When a Cl atom (bonded to Ta, and to Ge of the surface) of intact adsorbed TaCl5 on clean Ge(100)-p(2×2) surface with asymmetric dimers (areal coverage of 0.78 per square nanometer) is calculated with r2SCAN+rVV10, the Cl–Ta bond length is 2.67 Å, the bond length between adsorbate Cl and surface Ge is 2.37 Å and the height z (z = 0 at the top heavy atom of the adsorbate-free surface) is 1.7 Å.